We ran PBE0-D3(BJ)//ωB97X-D3(BJ) on the gas-phase dissociative ionization e⁻ + AsMe2(OSiMe3) → AsMe2⁺ + OSiMe3 + 2 e⁻ (remark: not checked against measurements) and found that its thermochemical threshold energy at 0 K is 11.46 eV.

We ran r²SCAN-D4//ωB97X-D3(BJ) on the gas-phase ion-pair formation e⁻ + In(OH)(Me-amd)2 → In(Me-amd)2⁺ + OH⁻ + e⁻ (Me-amd: N,N'-dimethylacetamidinato) (remark: not checked against measurements) and found that its thermochemical threshold energy at 0 K is 7.11 eV.

We ran ωB97M-V//ωB97X-D3(BJ) on the gas-phase dissociative electron attachment e⁻ + BMe2(CH2Ph) → BMe2⁻ + CH2Ph (remark: not checked against measurements) and found that its thermochemical threshold energy at 0 K is 3.92 eV.

We ran B2GP-PLYP-D3(BJ)//ωB97X-D3(BJ) on the gas-phase dissociative ionization e⁻ + La(NH2)(NMe2)2 → La(NMe2)2 + NH2⁺ + 2 e⁻ (remark: not checked against measurements) and found that its thermochemical threshold energy at 0 K is 15.01 eV.

We ran PBE0-D3(BJ)//ωB97X-D3(BJ) on the gas-phase dissociative ionization e⁻ + Ru(CO)(tBu-dad) → Ru(CO) + tBu-dad⁺ + 2 e⁻ (tBu-dad: 1,4-di-tert-butyl-1,4-diazabutadiene) (remark: not checked against measurements; a ground state's spin is unsure) and found that its thermochemical threshold energy at 0 K is 10.89 eV.

We ran ωB97M-V//ωB97X-D3(BJ) on the gas-phase dissociative ionization e⁻ + ScH(OiPr)2 → ScH(OiPr) + OiPr⁺ (rearranged) + 2 e⁻ (remark: not checked against measurements) and found that its thermochemical threshold energy at 0 K is 10.65 eV.

When the gas-phase dissociative electron attachment e⁻ + GaCp3 → GaCp2 + Cp⁻ is calculated with PBE0-D3(BJ)//ωB97X-D3(BJ) (remark: not checked against measurements), the thermochemical threshold energy at 0 K is 0.76 eV.

When the gas-phase ion-pair formation e⁻ + Ru(CO)3(PH3) → Ru(CO)3⁻ + PH3⁺ + e⁻ is calculated with CCSD(T)//ωB97X-D3(BJ) (remark: not checked against measurements; some of this molecule's thresholds have a large triples correction), the thermochemical threshold energy at 0 K is 9.62 eV.